Simulation summary

1. Zr5Se4 in I4/m: r2SCAN density of electronic states g(E) within roughly 0.2 eV on either side of the Fermi level 0.624 states/eV per atom
2. Ni2Pt2Pd3Fe3 in Pm, +1.8% shear, axes [100] and [010]: PBEsol density of electronic states g(E) within roughly 0.2 eV on either side of the Fermi level 0.958 states/eV per atom, spin polarization near EF -55.77 %, highest spin moment of any atom 2.954 Bohr magnetons, strain energy 1.016 meV atom⁻¹, shear stress component 1.408 GPa
3. Hf2MgB6 in P6/mmm, in the unit cell of MgNb2B6: HSE03 density of electronic states g(E) within roughly 0.2 eV on either side of the Fermi level 0.133 states/eV per atom
4. GeSi7C2 in Imm2: mBEEF density of electronic states g(E) within roughly 0.2 eV on either side of the Fermi level 0.072 states/eV per atom
5. InAgGd in P-62m, in the unit cell of GdCuIn: r2SCAN density of electronic states g(E) within roughly 0.2 eV on either side of the Fermi level 0.423 states/eV per atom, spin polarization near EF -1.55 %, highest spin moment of any atom 6.874 Bohr magnetons
6. L12 Co3Ti: LDA density of electronic states g(E) within roughly 0.2 eV on either side of the Fermi level 1.411 states/eV per atom, average electron speed at the Fermi level 2.326 10⁵ m/s, spin polarization near EF -15.62 %, highest spin moment of any atom 0.174 Bohr magnetons
7. IrRbCsCl4Br2 in I-4m2: AM05 (remark: doubtful: the average over energy may be far from the value at the Fermi level itself, and can even change the other way) density of electronic states g(E) within roughly 0.2 eV on either side of the Fermi level 0.834 states/eV per atom
8. TlIrS2 in P63/mmc: SCAN density of electronic states g(E) within roughly 0.2 eV on either side of the Fermi level 0.180 states/eV per atom
9. Ti6O in P-31m, -1.2% biaxial strain in the (11-20) plane: HSE06 density of electronic states g(E) within roughly 0.2 eV on either side of the Fermi level 0.443 states/eV per atom, strain energy 4.009 meV atom⁻¹, average in-plane stress (tensile positive) -3.617 GPa
10. MnLaNP in P4/nmm, (001) plane strained biaxially by +1.5%: LDA density of electronic states g(E) within roughly 0.2 eV on either side of the Fermi level 0.544 states/eV per atom, spin polarization near EF 3.02 %, highest spin moment of any atom 0.337 Bohr magnetons
11. Ir5Ti in F-43m: mTASK density of electronic states g(E) within roughly 0.2 eV on either side of the Fermi level 1.238 states/eV per atom
12. RhVTa5Sb in Pmm2: r2SCAN density of electronic states g(E) within roughly 0.2 eV on either side of the Fermi level 0.944 states/eV per atom, spin polarization near EF 18.69 %, Hill shear modulus 85.32 GPa, E_VRH 224.5 GPa, highest spin moment of any atom 1.220 Bohr magnetons, VRH Poisson's ratio 0.316
13. Rh5Ge in C2/m, at 6 GPa: rSCAN density of electronic states g(E) within roughly 0.2 eV on either side of the Fermi level 1.088 states/eV per atom
14. Mn2NdBaO5 in P4/mmm: PBEsol density of electronic states g(E) within roughly 0.2 eV on either side of the Fermi level 0.677 states/eV per atom, spin polarization near EF 60.26 %, highest spin moment of any atom 3.479 Bohr magnetons
15. Ni5VAs in P4/mmm: vdW-DF2 density of electronic states g(E) within roughly 0.2 eV on either side of the Fermi level 1.047 states/eV per atom, spin polarization near EF 37.14 %, highest spin moment of any atom 0.653 Bohr magnetons
16. TiTaSi3C5 in Cm: PBEsol density of electronic states g(E) within roughly 0.2 eV on either side of the Fermi level 0.184 states/eV per atom